Crystal; Symmetry; Case; Method; Remark; Result
alpha-C3Mg2; -; manganese substituting for magnesium, 1 in 16; PBEsol+DMFT; -; "maximum dynamically screened moment of a d shell in the paramagnetic state 4.599 Bohr magnetons; largest equal-time local magnetic moment of any d shell 4.646 Bohr magnetons"
Co3CuN; Pm-3m; C substituting for N, 1 in 8; r2SCAN+rVV10; -; "average DOS within approximately ±0.4 eV of the Fermi level 0.519 states/eV per atom; spin polarization near E_F -61.13 %; total spin magnetic moment of the cell 39.48 Bohr magnetons; max. atomic spin moment m_s 1.646 Bohr magnetons"
YPd2ZnGa2; P-3m1; (11-20) surface, 6.4 Å film; r2SCAN meta-GGA; -; electron work function 4.3 eV
F8NiY2; C2/m, no. 12; (1 1 0) face, 16.5 Å film; HSE06 hybrid DFT; -; max. atomic spin moment m_s 1.793 Bohr magnetons
AsPdRh; P4/nmm, no. 129; (1 0 0) face, 7.7 Å film; HSE06 hybrid DFT; -; computed energy gap 0.0 eV
AuTi2V; P4/mmm, no. 123; cadmium substituting for gold, 1 in 8; r2SCAN meta-GGA; -; "length of lattice vector a 3.156 Å; cell parameter along the c axis 6.390 Å; average bond length at the dopant site (14 nearest neighbors) 2.981 Å; volumetric strain based on volume per atom 0.682 %"
Au3Lu; -; thin (100)-oriented layer, about 7 Å thick, with Ag for the outermost Au; DFT (PBEsol); -; electron work function 4.1 eV
Nb5Si3; Fmmm, no. 69; antimony substituting for silicon (site 3 of 3), 1 in 12; r2SCAN+SOC; -; average DOS within approximately ±0.4 eV of the Fermi level 0.434 states/eV per atom
Co2FeNi4Pd; P-4m2, no. 115; -; DFT (PBEsol); -; "average DOS within approximately ±0.4 eV of the Fermi level 1.137 states/eV per atom; spin polarization near E_F -57.42 %; max. atomic spin moment m_s 2.670 Bohr magnetons"
As2MoTa; P-3m1, no. 164; (10-10) face, 11.5 Å film; r2SCAN+SOC; -; electron work function 4.6 eV
InMg5Zn2; Fmmm, no. 69; neutral antisite zinc on the indium sublattice, 32-atom cell, from the pure elements; vdW-DF; doubtful: it includes the strain energy of another functional's geometry; E_form -0.4 eV
BiO6Ru3; R3, no. 146; -; r2SCAN meta-GGA; -; "length of lattice vector a 5.535 Å; cell parameter along the c axis 13.00 Å"
Al4AsGaP4; Imm2, no. 44; -; DFT (PBEsol); doubtful; static dielectric constant ε_0 11
As3B5PSb; R3m, no. 160; (11-20) face, 5.1 Å film; DFT (PBEsol); -; electron work function 5.5 eV
CuPt3; R-3m, no. 166; (11-20) face, 8.2 Å film; r2SCAN meta-GGA; -; average DOS within approximately ±0.2 eV of the Fermi level 1.457 states/eV per atom
AlCuPtTi; F-43m, no. 216; (1 1 0) face, 6.5 Å film; HSE06 hybrid DFT; -; computed energy gap 0.0 eV